Calculated properties

Within LAK ΔSCF on r2SCAN geometries, an added F atom (bonded to 2 Zr at 2.05 to 2.13 Å with an angle of 133°; 2.4 Å into the orthorhombic Hf0.5Zr0.5O2 from the electrode's outer plane that the polarization points towards) at F on O's site (2.4 Å into the orthorhombic Hf0.5Zr0.5O2 from the electrode's outer plane that the polarization points towards) in a stack of orthorhombic Hf0.5Zr0.5O2 between W(001) electrodes with 6.0 more O per nm² (remark: atoms' shifts narrowly missed their lab check; one small model of the interface; the stack has a lower, rebuilt form; the oxide's binding energies are probably too high) is found to have a F 1s XPS peak position in binding energy (E_F = 0, calibrated to one measured peak) of 685.72 eV. Within PBEsol ΔSCF on r2SCAN+rVV10 geometries, an F atom (bonded to C; 3.6 Å above the adsorbate-free surface's top heavy atom; one of 3 alike) of intact adsorbed hexafluoroacetylacetone (enol) on bare GaAs (110) substrate (adsorbate coverage of 0.74 per nm²) (remark: its lab check passed, but had no case like this) is found to have a F 1s binding energy (referenced to the vacuum level of the adsorbate-free surface, calibrated to one measured line) of 692.25 eV. An F atom (bonded to Mo; one of 3 alike) of intact adsorbed MoF6 on fluorinated ZnO(10-10) (wurtzite) with F at 11.9 per nm² (adsorbate coverage of 0.75 per nm²) was studied in r2SCAN ΔSCF on r2SCAN+rVV10 geometries (remark: its lab check passed, but had no case like this; the surface is metastable, as it has a lower form; partly dissociated, with a bond stretched by over 18%; at best metastable, as a reacted form is lower; a bond of the surface opens; less sure, as electrons probably drifted into a level that the hole pulls down), where its F 1s binding energy (referenced to the vacuum level of the adsorbate-free surface, calibrated to one measured line) equals 691.66 eV. A surface F atom (bonded to Si, and to Hf of the adsorbate; 0.1 Å above the adsorbate-free surface's top heavy atom) beside intact adsorbed Hf(MeCp)2Me(OMe) on amorphous SiO2 with 4.1 F per nm² (coverage 0.69 per nm²) was studied in r2SCAN ΔSCF on r2SCAN+rVV10 geometries (remark: its lab check passed, but had no case like this; one small patch, and a learned potential made the glass; the surface is metastable, as it has a lower form; partly dissociated, with a bond stretched by over 18%), where its F 1s binding energy (referenced to the vacuum level of the adsorbate-free surface, calibrated to one measured line) equals 691.54 eV. Within PBEsol ΔSCF on HSE06 geometries, an added F atom (bonded to 1 Si at 1.61 Å; 1.0 Å into the amorphous SiO2 from the Si0.5Ge0.5/SiO2 interface at the channel's upper face) at a Si dangling bond (backed by two Si and one Ge) with added F (charge 0; 0.2 Å into the amorphous SiO2 from the Si0.5Ge0.5/SiO2 interface at the channel's upper face) in a stack of HfO2 with an interfacial layer of SiO2 on Si0.5Ge0.5(001) strained to match silicon (remark: atoms' shifts narrowly missed their lab check; one small model of the interface; the alloy is an ordered stand-in) is found to have a F 1s BE referenced to the Si0.5Ge0.5 VBM (calibrated to a single experimental peak) of 685.80 eV. An F atom (bonded to Mo; F-Mo 1.86 Å) of intact adsorbed MoF6 on adsorbate-free β-Ga2O3(010) (adsorbate coverage of 0.73 per nm²) was studied in HSE06 ΔSCF on r2SCAN+rVV10 geometries (remark: its lab check passed, but had no case like this; the surface is metastable, as it has a lower form; partly dissociated, with a bond stretched by over 18%; at best metastable, as a reacted form is lower; a bond of the surface opens; less sure, as electrons probably drifted into a level that the hole pulls down), where its F 1s binding energy (referenced to the vacuum level of the adsorbate-free surface, calibrated to one measured line) equals 689.94 eV. An F atom (bonded to Ti; one of 2 alike) of intact adsorbed TiF4 on O-covered Ir(111) (0.25 ML, fcc sites, 2×2) (adsorbate coverage of 0.98 per nm²) was studied in PBEsol ΔSCF on r2SCAN+rVV10 geometries (remark: its lab check passed, but had no case like this; partly dissociated, with a bond stretched by over 18%; a bond of the surface opens), where its BE(F 1s) relative to the Fermi edge with single-line experimental calibration equals 683.09 eV. Within HSE06 ΔSCF on r2SCAN+rVV10 geometries, an F atom (bonded to Si; F-Si 1.59 Å; one of 2 alike) of intact adsorbed SiF4 on hydroxylated monoclinic HfO2(001), with 7.6 bridging OH per nm² (coverage 0.95 per nm²) (remark: its lab check passed, but had no case like this) is found to have a F 1s binding energy (referenced to the vacuum level of the adsorbate-free surface, calibrated to one measured line) of 691.24 eV. Within PBEsol ΔSCF on r2SCAN+rVV10 geometries, an F atom (bonded to 3 Ta of the surface; one of 4 alike) of reacted hexafluorobutadiene (split into 4 × F (on Ta) and C4F2 (on Ta)) on bare Ta(110) surface (adsorbate coverage of 0.81 per nm²) (remark: its lab check passed, but had no case like this; other products may be lower) is found to have a BE(F 1s) relative to the Fermi edge with single-line experimental calibration of 685.38 eV. An F atom (in F4Mo; bonded to Mo) of reacted MoF6 (split into F4Mo (on Al and N) and 2 × F (on Al)) on bare AlN (10-10) substrate (adsorbate coverage of 1.08 per nm²) was studied in PBEsol ΔSCF on r2SCAN+rVV10 geometries (remark: its lab check passed, but had no case like this; other products may be lower; less sure, as electrons probably drifted into a level that the hole pulls down), where its F 1s binding energy (referenced to the vacuum level of the adsorbate-free surface, calibrated to one measured line) equals 689.70 eV. Within PBEsol ΔSCF on r2SCAN+rVV10 geometries, an F atom (bonded to Cu of the surface) of reacted HF (split into F (on Cu) and H (on O)) on bare Cu2O (111) substrate (adsorbate coverage of 0.81 per nm²) (remark: its lab check passed, but had no case like this; another termination may be more stable; the surface is metastable, as it has a lower form; includes a rearrangement of the slab; other products may be lower) is found to have a F 1s binding energy (referenced to the vacuum level of the adsorbate-free surface, calibrated to one measured line) of 688.13 eV. Within HSE06 ΔSCF, an added F atom (bonded to 2 Ga at 1.92 to 1.94 Å with an angle of 141°; 2.2 Å into the GaN from the interface at the Ga face (0001) of GaN) at an N vacancy with added F (charge 0; 2.2 Å into the GaN from the interface at the Ga face (0001) of GaN) in a stack of fully strained Al0.25Ga0.75N epilayer on GaN(0001) (remark: atoms' shifts narrowly missed their lab check; one small model of the interface; the alloy is an ordered stand-in) is found to have a F 1s BE referenced to the GaN VBM (calibrated to a single experimental peak) of 683.39 eV. Within PBEsol ΔSCF on r2SCAN+rVV10 geometries, an F atom (in F4Mo; bonded to Mo, and to Al of the surface; one of 3 alike) of reacted MoF6 (split into F4Mo (on Al) and 2 × F (on Al)) on bare Al(111) surface (adsorbate coverage of 0.91 per nm²) (remark: its lab check passed, but had no case like this; other products may be lower) is found to have a BE(F 1s) relative to the Fermi edge with single-line experimental calibration of 685.17 eV. Within HSE06 ΔSCF, an added F atom (bonded to 1 Si at 1.68 Å, 1 Hf at 2.35 Å and 1 Zr at 2.37 Å; 0.2 Å into the orthorhombic Hf0.5Zr0.5O2 from the interface) at an O vacancy with added 2 F (charge +2; 0.3 Å into the orthorhombic Hf0.5Zr0.5O2 from the interface) in a stack of o-Hf0.5Zr0.5O2(100) on a-SiO2 (remark: atoms' shifts narrowly missed their lab check; one small model of the interface; the alloy is an ordered stand-in; the defect has rebonded away from its first site) is found to have a core-level F 1s binding energy (from the valence band maximum of orthorhombic Hf0.5Zr0.5O2, calibrated to one measured line) of 685.42 eV. Within HSE06 ΔSCF, an added F atom (bonded to 1 Ga at 1.85 Å; 4.0 Å into the amorphous InGaZnO4 from the interface) at an O vacancy with added F (charge +1; 4.0 Å into the amorphous InGaZnO4 from the interface) in a stack of SiO2 on InGaZnO4 (both amorphous, model 2) (remark: atoms' shifts narrowly missed their lab check; one small model of the interface; includes a wider rearrangement of the stack; atoms move off their sites) is found to have a F 1s peak position (binding energy, amorphous InGaZnO4 VBM at zero, calibrated to one experimental peak) of 682.30 eV. An added F atom (bonded to 1 Hf at 1.91 Å; 1.5 Å into the amorphous HfO2 from the interface) at an O dangling bond (backed by one Hf) with F in place of the O (charge 0; 1.5 Å into the amorphous HfO2 from the interface) in a stack of amorphous HfO2 on monolayer WS2 was studied in HSE06 ΔSCF on HSE06+D3(BJ) geometries (remark: atoms' shifts narrowly missed their lab check; one small model of the interface), where its F 1s BE with respect to the VBM of monolayer WS2 (calibrated to one measured peak) equals 682.49 eV. An added F atom (bonded to 1 Al at 1.90 Å and 4 Ti at 2.13 to 2.17 Å; 4.1 Å into the electrode from the electrode's outer plane) at interstitial F (4.1 Å into the electrode from the electrode's outer plane) in a stack of monoclinic HfO2(001) between Ti3AlC(001) electrodes was studied in PBEsol ΔSCF on r2SCAN geometries (remark: atoms' shifts narrowly missed their lab check; one small model of the interface; the stack's own moments are left out), where its F 1s XPS peak position in binding energy (E_F = 0, calibrated to one measured peak) equals 687.42 eV. An added F atom (bonded to 1 Si at 1.61 Å; 0.5 Å into the amorphous Si2N2O from the interface) at a Si dangling bond (backed by three Si) with added F (charge 0; 0.3 Å into the Si from the interface) in a stack of Si2N2O/Si(001) was studied in r2SCAN ΔSCF on HSE06 geometries (remark: atoms' shifts narrowly missed their lab check; one small model of the interface), where its F 1s BE (vs. Si VBM, calibrated to one measured peak) equals 685.44 eV. Within PBEsol ΔSCF on HSE06 geometries, an added F atom (bonded to 2 Al at 1.89 to 1.91 Å with an angle of 135°; 0.7 Å into the amorphous Al2O3 from the interface) at an O vacancy with added F (charge +1; 0.7 Å into the amorphous Al2O3 from the interface) in a stack of bilayer of a-Al2O3 on top of a-InGaZnO4 (remark: atoms' shifts narrowly missed their lab check; one small model of the interface; includes a wider rearrangement of the stack) is found to have a core-level F 1s binding energy (on a scale that puts the mean O 1s line of the amorphous Al2O3 at 531 eV, calibrated to one measured line of each element) of 685.79 eV. Within r2SCAN ΔSCF on r2SCAN+rVV10 geometries, an F atom (bonded to Si of the surface; F-surface Si 1.57 Å) of the adsorbed product of the step WF5* → WF4* + F* (earlier: WF6 dissociates at its bond to F) on adsorbate-free β-Si3N4(0001) (adsorbate coverage of 0.67 per nm²) (remark: its lab check passed, but had no case like this; the surface is metastable, as it has a lower form; the product may have lower forms) is found to have a F 1s binding energy (referenced to the vacuum level of the adsorbate-free surface, calibrated to one measured line) of 690.85 eV. Within HSE06 ΔSCF on HSE06+D3(BJ) geometries, an added F atom (bonded to 2 Mo at 2.12 to 2.13 Å with an angle of 95°; 1.8 Å into the monolayer MoS2 from the interface) at an S vacancy with added 2 F (charge -1; spin moment 1 μB; 0.7 Å into the monolayer MoS2 from the interface) in a stack of a-SiO2/1L-MoS2 heterostructure (remark: atoms' shifts narrowly missed their lab check; one small model of the interface; the mean of any spin-split line; includes a wider rearrangement of the stack; atoms move off their sites) is found to have a F 1s BE with respect to the VBM of monolayer MoS2 (calibrated to one measured peak) of 683.02 eV. An F atom (bonded to Si; one of 2 alike) of intact adsorbed SiF2 on Ru(0001), with a quarter layer of O in hcp hollows (2×2) (coverage 0.99 per nm²) was studied in PBEsol ΔSCF on r2SCAN+rVV10 geometries (remark: its lab check passed, but had no case like this; a bond of the surface opens), where its BE(F 1s) relative to the Fermi edge with single-line experimental calibration equals 685.09 eV. An F atom (in FN; bonded to N, and to Mg of the surface) of reacted NF3 (split into FN (on Mg and O) and 2 × F (on Mg)) on bare MgO (100) substrate (adsorbate coverage of 0.71 per nm²) was studied in r2SCAN ΔSCF on r2SCAN+rVV10 geometries (remark: its lab check passed, but had no case like this; other products may be lower; less sure, as electrons probably drifted into a level that the hole pulls down), where its F 1s binding energy (referenced to the vacuum level of the adsorbate-free surface, calibrated to one measured line) equals 689.48 eV. An F atom (in F4Mo; bonded to Mo; accepting an H bond from O; one of 2 alike) of the adsorbed product of the step O-H* + O-MoF5* → (O)2MoF4* + HF (earlier: MoF6 binds at O-H and loses F as HF) on non-crystalline InGaZnO4 carrying 6.9 OH per nm² of surface (adsorbate coverage of 0.86 per nm²) was studied in PBEsol ΔSCF on r2SCAN+rVV10 geometries (remark: its lab check passed, but had no case like this; one small patch, and a learned potential made the glass; the surface is metastable, as it has a lower form; the product may have lower forms; less sure, as electrons probably drifted into a level that the hole pulls down), where its F 1s binding energy (referenced to the vacuum level of the adsorbate-free surface, calibrated to one measured line) equals 689.25 eV. Within RPBE ΔSCF on r2SCAN+rVV10 geometries, an F atom (in F2N; bonded to N; one of 2 alike) of reacted NF3 (split into F2N (on Pd) and F (on Pd)) on bare Pd(111) surface (adsorbate coverage of 0.95 per nm²) (remark: its lab check passed, but had no case like this; other products may be lower) is found to have a BE(F 1s) relative to the Fermi edge with single-line experimental calibration of 684.81 eV. Within HSE06 ΔSCF on r2SCAN+rVV10 geometries, an F atom (bonded to Si of the surface) of reacted XeF2 (split into Xe (with no bond to the surface), CH3F (with CH3 from the slab, with no bond to the surface) and F (on Si)) on (111) face of silicon in which each topmost atom carries one CH3 (adsorbate coverage of 0.87 per nm²) (remark: its lab check passed, but had no case like this; other products may be lower) is found to have a F 1s binding energy (referenced to the vacuum level of the adsorbate-free surface, calibrated to one measured line) of 689.39 eV. An F atom (bonded to C; one of 7 alike) of intact adsorbed octafluorocyclobutane on surface-hydroxylated m-ZrO2(-111) (4.5 OH_br/nm²) (adsorbate coverage of 0.75 per nm²) was studied in PBEsol ΔSCF on r2SCAN+rVV10 geometries (remark: its lab check passed, but had no case like this), where its F 1s binding energy (referenced to the vacuum level of the adsorbate-free surface, calibrated to one measured line) equals 694.09 eV. Within HSE06 ΔSCF on r2SCAN+rVV10 geometries, an F atom (in C5HF6O2; bonded to C; one of 6 alike) of reacted hexafluoroacetylacetone (enol) (split into C5HF6O2 (on In) and H (on O)) on hydroxylated (111)-oriented slab of bixbyite In2O3 with 3.4 bridged OH groups per nm² (adsorbate coverage of 0.56 per nm²) (remark: its lab check passed, but had no case like this; other products may be lower) is found to have a F 1s binding energy (referenced to the vacuum level of the adsorbate-free surface, calibrated to one measured line) of 692.61 eV. An F atom (bonded to Al of the surface; accepting an H bond from O) of reacted HF (split into F (on Al) and H2O (with OH from the slab, with no bond to the surface)) on hydroxylated (0001)-oriented α-Al2O3 slab with 5.1 singly coordinated and 5.1 bridging OH groups per nm² (adsorbate coverage of 0.73 per nm²) was studied in r2SCAN ΔSCF on r2SCAN+rVV10 geometries (remark: its lab check passed, but had no case like this; other products may be lower), where its F 1s binding energy (referenced to the vacuum level of the adsorbate-free surface, calibrated to one measured line) equals 691.03 eV. An F atom (bonded to Si) of intact adsorbed SiF4 on bare, distorted (100) surface of cubic TaN (adsorbate coverage of 0.65 per nm²) was studied in RPBE ΔSCF on r2SCAN+rVV10 geometries (remark: its lab check passed, but had no case like this; the thin slab distorts; the surface is metastable, as it has a lower form; partly dissociated, with a bond stretched by over 18%; the slab is probably too thin, so it may be 0.4 eV off), where its BE(F 1s) relative to the Fermi edge with single-line experimental calibration equals 685.98 eV.